Calculated properties

Within r2SCAN+rVV10, Sc,P-codoped polar orthorhombic Hf0.5Zr0.5O2 (Pca2₁) with 6.25% Sc and 6.25% P on the cation sites (no applied stress, one SQS realization with cell contents Hf14Zr14Sc2P2O64) is found to have an effective coordination number of P of 4.2, an average bond length of P of 1.609 Å, an effective coordination number of O of 3.0 and an average bond length of O of 2.055 Å.